We ran r²SCAN on AgAl$_{2}$CuS$_{4}$ [Pc] and found that its ΔE$_{f}$ is -0.93 eV/atom.
When IrO(AsO4) [C2/c] is calculated with r²SCAN+rVV10, the ρ is 6.56 g/cm³, the energy relative to the most stable decomposition products is 82 meV atom⁻¹, the cohesion energy is 4.53 eV/atom and the total density of states (TDOS) at E$_{F}$ is 0.17 per eV per atom.
We ran r²SCAN on CoGa$_{4}$Pd$_{7}$ [Pm] and found that its V/N is 14.4 Å3/atom.
When a (11$\bar{2}$2)-oriented surface of AlFe$_{3}$Nb$_{2}$ [P6$_{3}$/mmc] is calculated with r²SCAN, the surface energy σ is 2.52 J m-2.
When LaBiRuO5 [P-1] (no spin) is calculated with r²SCAN+rVV10, the ΔE$_{f}$ is -2.06 eV/atom.
We ran r²SCAN on Ti2GeO2 [P63/m] and found that its ΔE$_{f}$ is -2.12 eV/atom.
When Au$_{3}$GaSe$_{4}$Zn [P2/m] is calculated with r²SCAN+rVV10 (remark: the magnetic order is undecided), the magnetic moment is 0.02 μ_B/atom.
When IrO$_{6}$Sn$_{2}$ [Pmn2$_{1}$] is calculated with r²SCAN+rVV10, the V/N is 11.5 Å3/atom.
We ran r²SCAN on HfN$_{4}$Ti$_{2}$ [Pnma] and found that its V/N is 10.2 Å3/atom.
When a (111)-oriented surface of FeGa$_{2}$MoRu$_{3}$Sc [Cmme] is calculated with GGA-PBEsol, the surface energy σ is 2.21 J m-2.
When F$_{4}$Ga$_{2}$Te [Pc] is calculated with r²SCAN+rVV10, the V/N is 16.4 Å3/atom.
We ran r²SCAN on CuMgGe3N5 [Cmcm] and found that its ρ is 4.95 g/cm³, its energy relative to the most stable decomposition products is 277 meV atom⁻¹ and its cohesion energy is 4.21 eV/atom.